pristine Ru(0001), reaction Ti(NMe2)4 → C8H23N4Ti* + H* (by C-H scission; Ti(NMe2)4 = tetrakis(dimethylamido)titanium) at a full inhibitor layer of acetic acid (bound by AcOH → C2H3O2* + ½ H2; 7.6 per nm²), less one molecule per cell,, 1.57 nm² cell, gas at 10 Pa; transition-state theory on r²SCAN+rVV10 (remark: not checked against measurements; with estimated vibrations); Arrhenius activation energy of the reaction from the adsorbed state (250 °C) 1.00 eV; log10 of the prefactor of the reaction from the adsorbed state in s⁻¹ (250 °C) 8.1; log10 of the rate constant of the reaction from the adsorbed state in s⁻¹ (250 °C) -1.5; log10 of the reaction probability per collision (250 °C) -15.8
a-HfO2 (6.7 OH/nm²), reaction C3H9OSi* + H2O → C3H10OSi + OH* at a full inhibitor layer of chlorotrimethylsilane (bound by SiMe3Cl + H* → SiC3H9* + HCl; 2.5 per nm²), 1.19 nm² cell, gas at 10 Pa; transition-state theory on ωB97M-V//r²SCAN+rVV10 (remark: r2SCAN+rVV10 missed its lab check on layers' densities and losses; one patch of a glass that a learned potential made); Arrhenius activation energy of the reaction from the adsorbed state (250 °C) 1.06 eV; log10 of the rate constant of the reaction from the adsorbed state in s⁻¹ (250 °C) 2.2; log10 of the reverse rate constant in s⁻¹ (250 °C) 9.5; Arrhenius activation energy of desorption of the gaseous product (250 °C) 0.56 eV; log10 of the rate constant of desorption of the gaseous product in s⁻¹ (250 °C) 11.8; log10 of the reaction probability per collision (250 °C) -5.5
pristine TiN(100), reaction Ru(EtCp)2 → C14H17Ru* + H* (by C-H scission, on the surface's metal atoms; Ru(EtCp)2 = bis(ethylcyclopentadienyl)ruthenium) at a full inhibitor layer of hexanethiol (bound by HexSH → C6H13S* + ½ H2; 5.6 per nm²), less one molecule per cell,, 1.78 nm² cell, gas at 10 Pa; transition-state theory on rev-vdW-DF2//r²SCAN+rVV10 (remark: not checked against measurements; from a constrained structure, not a true saddle; with estimated vibrations); Arrhenius activation energy of the reaction from the adsorbed state (250 °C) 3.30 eV; log10 of the rate constant of the reaction from the adsorbed state in s⁻¹ (250 °C) -18.3; log10 of the reaction probability per collision (250 °C) -32.3
SiOCH, modeled as methylated amorphous SiO2 with 2.8 Si-CH3 and 1.4 OH per nm², reaction O-H* + Ru(EtCp)2 → O-Ru(EtCp)* + EtCpH (Ru(EtCp)2 = bis(ethylcyclopentadienyl)ruthenium), 1.45 nm² cell, gas at 10 Pa; transition-state theory on rev-vdW-DF2//r²SCAN+rVV10 (remark: this method missed its lab check on sticking probabilities; a higher saddle may lie on the way; one patch of a glass that a learned potential made; the slab may have a lower form); Arrhenius activation energy of the reaction from the adsorbed state (250 °C) 1.84 eV; log10 of the rate constant of the reaction from the adsorbed state in s⁻¹ (250 °C) -5.5; log10 of the reverse rate constant in s⁻¹ (250 °C) 6.1; log10 of the forward rate per site in s⁻¹, ignoring the reverse reaction (250 °C) -12.3